Computed values

When La3Ru2 (R-3c) is calculated with r2SCAN, the imaginary part of the interband dielectric function at 0.5 eV is 39, the imaginary part of the interband dielectric function at 0.75 eV is 34, the imaginary part of the interband dielectric function at 1 eV is 29, the imaginary part of the interband dielectric function at 1.25 eV is 24, the imaginary part of the interband dielectric function at 1.5 eV is 26 and the imaginary part of the interband dielectric function at 2 eV is 23.
When LaMg9Zn3 (C2/m) is calculated with r2SCAN, the imaginary part of the interband dielectric function at 3 eV is 8.2 and the imaginary part of the interband dielectric function at 5 eV is 2.2.
When MgRhCuAu (Pmmm) is calculated with r2SCAN, the imaginary part of the interband dielectric function at 3 eV is 12 and the imaginary part of the interband dielectric function at 5 eV is 5.6.
We ran r2SCAN on Zr2NiAl2 (C2/c) and found that its imaginary part of the interband dielectric function at 0.5 eV is 57, its imaginary part of the interband dielectric function at 0.75 eV is 50, its imaginary part of the interband dielectric function at 1 eV is 40, its imaginary part of the interband dielectric function at 1.25 eV is 29, its imaginary part of the interband dielectric function at 1.5 eV is 21 and its imaginary part of the interband dielectric function at 2 eV is 14.
We ran r2SCAN on ThNi5 (P6/mmm) and found that its imaginary part of the interband dielectric function at 3 eV is 13 and its imaginary part of the interband dielectric function at 5 eV is 9.6.
When Y3Sc2Mg (P4/mmm) is calculated with r2SCAN, the imaginary part of the interband dielectric function at 0.5 eV is 53, the imaginary part of the interband dielectric function at 0.75 eV is 40, the imaginary part of the interband dielectric function at 1 eV is 34, the imaginary part of the interband dielectric function at 1.25 eV is 26, the imaginary part of the interband dielectric function at 1.5 eV is 19 and the imaginary part of the interband dielectric function at 2 eV is 14.
We ran r2SCAN on Ca3Zn9Ga2 (Immm) and found that its imaginary part of the interband dielectric function at 0.5 eV is 78, its imaginary part of the interband dielectric function at 0.75 eV is 81, its imaginary part of the interband dielectric function at 1 eV is 52, its imaginary part of the interband dielectric function at 1.25 eV is 32, its imaginary part of the interband dielectric function at 1.5 eV is 32 and its imaginary part of the interband dielectric function at 2 eV is 22.
When Pd4Cu3Al (I4/mmm) is calculated with r2SCAN, the imaginary part of the interband dielectric function at 3 eV is 9.9 and the imaginary part of the interband dielectric function at 5 eV is 5.2.
When MgAg2Au3 (Cmmm) is calculated with r2SCAN, the imaginary part of the interband dielectric function at 0.5 eV is 96, the imaginary part of the interband dielectric function at 0.75 eV is 35, the imaginary part of the interband dielectric function at 1 eV is 14, the imaginary part of the interband dielectric function at 1.25 eV is 8.6, the imaginary part of the interband dielectric function at 1.5 eV is 8.0 and the imaginary part of the interband dielectric function at 2 eV is 6.3.
When SrCa12Ag6 (Im-3) is calculated with r2SCAN, the imaginary part of the interband dielectric function at 3 eV is 2.6 and the imaginary part of the interband dielectric function at 5 eV is 2.4.
We ran r2SCAN on NbNiPd (Cmcm) and found that its imaginary part of the interband dielectric function at 0.5 eV is 60, its imaginary part of the interband dielectric function at 0.75 eV is 49, its imaginary part of the interband dielectric function at 1 eV is 34, its imaginary part of the interband dielectric function at 1.25 eV is 29, its imaginary part of the interband dielectric function at 1.5 eV is 27 and its imaginary part of the interband dielectric function at 2 eV is 27.
We ran r2SCAN on Y2Pt9Al (Cmmm) and found that its imaginary part of the interband dielectric function at 3 eV is 13 and its imaginary part of the interband dielectric function at 5 eV is 7.3.
When Sc2ZrGaN (P4/mmm) is calculated with r2SCAN, the imaginary part of the interband dielectric function at 0.5 eV is 6.9, the imaginary part of the interband dielectric function at 0.75 eV is 2.5, the imaginary part of the interband dielectric function at 1 eV is 10, the imaginary part of the interband dielectric function at 1.25 eV is 14, the imaginary part of the interband dielectric function at 1.5 eV is 11 and the imaginary part of the interband dielectric function at 2 eV is 30.
When TbMn2Si2 (I4/mmm) is calculated with r2SCAN, the imaginary part of the interband dielectric function at 3 eV is 13 and the imaginary part of the interband dielectric function at 5 eV is 9.1.
We ran r2SCAN on ordered ScIn0.5Ga0.5 (P4/mmm) and found that its imaginary part of the interband dielectric function at 0.5 eV is 42, its imaginary part of the interband dielectric function at 0.75 eV is 44, its imaginary part of the interband dielectric function at 1 eV is 25, its imaginary part of the interband dielectric function at 1.25 eV is 17, its imaginary part of the interband dielectric function at 1.5 eV is 17 and its imaginary part of the interband dielectric function at 2 eV is 18.
We ran r2SCAN on La3In2Sn (P-3m1) and found that its imaginary part of the interband dielectric function at 3 eV is 11 and its imaginary part of the interband dielectric function at 5 eV is 6.5.
We ran r2SCAN on ZrMnNi (Imma) and found that its imaginary part of the interband dielectric function at 0.5 eV is 55, its imaginary part of the interband dielectric function at 0.75 eV is 44, its imaginary part of the interband dielectric function at 1 eV is 41, its imaginary part of the interband dielectric function at 1.25 eV is 37, its imaginary part of the interband dielectric function at 1.5 eV is 36 and its imaginary part of the interband dielectric function at 2 eV is 23.
We ran r2SCAN on HfTi2AlN (P4/mmm) and found that its imaginary part of the interband dielectric function at 0.5 eV is 54, its imaginary part of the interband dielectric function at 0.75 eV is 35, its imaginary part of the interband dielectric function at 1 eV is 29, its imaginary part of the interband dielectric function at 1.25 eV is 24, its imaginary part of the interband dielectric function at 1.5 eV is 18 and its imaginary part of the interband dielectric function at 2 eV is 19.
We ran r2SCAN on V5Mo4Re (P4/mmm) and found that its imaginary part of the interband dielectric function at 0.5 eV is 59, its imaginary part of the interband dielectric function at 0.75 eV is 35, its imaginary part of the interband dielectric function at 1 eV is 34, its imaginary part of the interband dielectric function at 1.25 eV is 35, its imaginary part of the interband dielectric function at 1.5 eV is 32 and its imaginary part of the interband dielectric function at 2 eV is 27.
We ran r2SCAN on Y2Ni5Cu5 (Pmmm) and found that its imaginary part of the interband dielectric function at 0.5 eV is 75, its imaginary part of the interband dielectric function at 0.75 eV is 63, its imaginary part of the interband dielectric function at 1 eV is 47, its imaginary part of the interband dielectric function at 1.25 eV is 40, its imaginary part of the interband dielectric function at 1.5 eV is 32 and its imaginary part of the interband dielectric function at 2 eV is 18.
When Co2Ge (P4/nmm) is calculated with r2SCAN, the imaginary part of the interband dielectric function at 3 eV is 11 and the imaginary part of the interband dielectric function at 5 eV is 9.2.
When Zr3Co2Zn3 (P-62m) is calculated with r2SCAN, the imaginary part of the interband dielectric function at 3 eV is 15 and the imaginary part of the interband dielectric function at 5 eV is 7.0.
We ran r2SCAN on Cu15Al4Si (P4/mmm) and found that its imaginary part of the interband dielectric function at 0.5 eV is 52, its imaginary part of the interband dielectric function at 0.75 eV is 19, its imaginary part of the interband dielectric function at 1 eV is 7.1, its imaginary part of the interband dielectric function at 1.25 eV is 4.1, its imaginary part of the interband dielectric function at 1.5 eV is 4.0 and its imaginary part of the interband dielectric function at 2 eV is 4.8.
When CaAu7In2Si2 (C2/m) is calculated with r2SCAN, the imaginary part of the interband dielectric function at 3 eV is 9.9 and the imaginary part of the interband dielectric function at 5 eV is 5.0.